Calculated properties

tetragonal CoFe₃Pt₂ [P4/mmm]; rVV10; mean density of states in a window of roughly ±0.2 eV centred on EF: 0.909 states/eV per atom; electron spin polarization in an energy window around EF: -57.47 %; highest spin magnetic moment among all atomic sites: 2.828 μ_B
IrNiCu2Al4 [Pmmm]; r²SCAN; mean density of states in a window of roughly ±0.2 eV centred on EF: 0.322 states/eV per atom
monoclinic CaMgO₆ScW [Cm]; LDA; mean density of states in a window of roughly ±0.2 eV centred on EF: 0.436 states/eV per atom
cubic CuMg₂Ni [Fm3̄m]; GGA-PBEsol; mean density of states in a window of roughly ±0.2 eV centred on EF: 0.420 states/eV per atom; average Fermi velocity: 7.894 10⁵ m/s; GH: 38.20 GPa; isotropic Young's modulus in the Voigt–Reuss–Hill (VRH) scheme: 99.96 GPa; C11: 106.4 GPa; C12: 77.27 GPa
TiB [Pnma]; PBEsol+SOC; mean density of states in a window of roughly ±0.2 eV centred on EF: 0.509 states/eV per atom
rhombohedral Ag₂GaSr [R3̄m], -0.8% [11̄00] uniaxial strain; GGA-PBEsol; mean density of states in a window of roughly ±0.2 eV centred on EF: 0.496 states/eV per atom; average Fermi velocity: 6.803 10⁵ m/s; energy relative to the unstrained structure: 0.500 meV/atom; uniaxial stress σ (positive in tension): -0.697 GPa
Ta2NbGe6 [C222]; GGA-PBEsol; mean density of states in a window of roughly ±0.2 eV centred on EF: 0.401 states/eV per atom; GH: 117.9 GPa; isotropic Young's modulus in the Voigt–Reuss–Hill (VRH) scheme: 285.2 GPa; polycrystalline Poisson's ratio ν (Hill average): 0.209; speed of sound (longitudinal, polycrystalline): 5.559 km s⁻¹; transverse acoustic velocity vT in polycrystalline form: 3.371 km s⁻¹
triclinic Ba₃Br₂N₄Sr [P1]; LDA; mean density of states in a window of roughly ±0.2 eV centred on EF: 0.454 states/eV per atom
tetragonal Se₂Ti [I4₁/amd]; GGA-PBEsol; mean density of states in a window of roughly ±0.2 eV centred on EF: 0.436 states/eV per atom
tetragonal KP₂Rh₂ [I4/mmm]; rVV10; mean density of states in a window of roughly ±0.2 eV centred on EF: 0.345 states/eV per atom
tetragonal GaV₂ [I4/mmm], same cell size and shape as V₂Al; LDA; mean density of states in a window of roughly ±0.2 eV centred on EF: 0.825 states/eV per atom; average Fermi velocity: 2.940 10⁵ m/s
hexagonal C₂GeTi₄Zn [P6̄m2]; WC; mean density of states in a window of roughly ±0.2 eV centred on EF: 0.516 states/eV per atom